compound	space group	case	functional	conduction band minimum below the vacuum level [eV]
As2Cd2KRb (11-20)	P-3m1	11.3 Å thick	HSE06	3.11